Calculated properties

formula & space group & case & theory & remark & result \\
\hline
ordered BaZnGe$_{0.5}$Sn$_{0.5}$ & #187 & Ga-for-Sn substitution, substitution level 1/4 & r²SCAN+SOC & doubtful: the average over energy may be far from the value at the Fermi level itself, and can even change the other way & near-Fermi-level density of states (DOS, window half-width ≈ 0.4 eV) 0.345 states/eV per atom \\
FeIr$_3$Rh$_{12}$ & #123 & Ag-for-Rh substitution (site 1 of 5), Ag doping level: 8.33% & r²SCAN+rVV10 & - & near-Fermi-level density of states (DOS, window half-width ≈ 0.4 eV) 1.123 states/eV per atom; spin polarisation in the vicinity of the Fermi level -0.51 %; cell spin magnetic moment 4.386 Bohr magnetons; max. atomic spin moment m$_s$ 3.418 Bohr magnetons \\
Zr$_4$NiSn & #124 & - & HSE & - & near-Fermi-level density of states (DOS, window half-width ≈ 0.4 eV) 0.805 states/eV per atom \\
YCu$_3$O$_4$ & #223 & P-for-O substitution, substitution level 1/16 & r²SCAN & - & near-Fermi-level density of states (DOS, window half-width ≈ 0.4 eV) 0.380 states/eV per atom \\
ordered Sn$_{0.6}$Ge$_{0.4}$ & #8 & - & DFT-LDA & - & near-Fermi-level density of states (DOS, window half-width ≈ 0.4 eV) 0.123 states/eV per atom \\
ZrTi$_2$N$_4$ & #63 & - & MS0 & - & near-Fermi-level density of states (DOS, window half-width ≈ 0.4 eV) 0.068 states/eV per atom \\
BaRuO3 & P63mc & F substituting for O, 16.7% F & DFT-LDA & - & near-Fermi-level density of states (DOS, window half-width ≈ 0.4 eV) 0.537 states/eV per atom \\
La$_2$Pd$_2$Bi & #127 & - & r²SCAN+SOC & - & near-Fermi-level density of states (DOS, window half-width ≈ 0.4 eV) 0.573 states/eV per atom \\
CrPdPt$_3$ & #8 & - & GGA-PBEsol & - & near-Fermi-level density of states (DOS, window half-width ≈ 0.4 eV) 1.288 states/eV per atom; spin polarisation in the vicinity of the Fermi level 16.78 %; Voigt–Reuss–Hill shear modulus 102.6 GPa; VRH-averaged elastic modulus E 262.4 GPa; max. atomic spin moment m$_s$ 1.709 Bohr magnetons; ΔE$_{mix}$ vs. I4/m CrPd$_4$ and I4/m CrPt$_4$ -10.78 meV/atom \\
Ti$_2$ZnN & #194 & Si-for-Zn substitution, Si doping level: 25% & r²SCAN & - & near-Fermi-level density of states (DOS, window half-width ≈ 0.4 eV) 0.487 states/eV per atom \\
NpFe2Si2 & I4/mmm & - & r²SCAN & - & near-Fermi-level density of states (DOS, window half-width ≈ 0.4 eV) 0.817 states/eV per atom; spin polarisation in the vicinity of the Fermi level 40.08 %; max. atomic spin moment m$_s$ 3.628 Bohr magnetons \\
Be$_2$Hf & #191 & - & HSE & - & near-Fermi-level density of states (DOS, window half-width ≈ 0.4 eV) 0.413 states/eV per atom \\
BaYSb & I4/mmm & - & GGA-PBEsol & - & near-Fermi-level density of states (DOS, window half-width ≈ 0.4 eV) 1.185 states/eV per atom \\
Mo$_2$ZnO$_4$ & #2 & neutral Zn vacancy, 42 atoms per supercell & BEEF-vdW & - & near-Fermi-level density of states (DOS, window half-width ≈ 0.4 eV) 0.345 states/eV per atom \\
ThPtAl & P31m & neutral Pt vacancy (6-fold site), 54-atom cell & GGA-PBEsol & - & near-Fermi-level density of states (DOS, window half-width ≈ 0.4 eV) 0.594 states/eV per atom \\
Sr3LaTa2Fe2O12 & P1 & F substituting for O (site 3 of 12), 4.17% F & GGA-PBEsol & doubtful: two programs disagree under PBEsol & near-Fermi-level density of states (DOS, window half-width ≈ 0.4 eV) 0.302 states/eV per atom; spin polarisation in the vicinity of the Fermi level -99.76 %; cell spin magnetic moment 17 Bohr magnetons; max. atomic spin moment m$_s$ 3.614 Bohr magnetons \\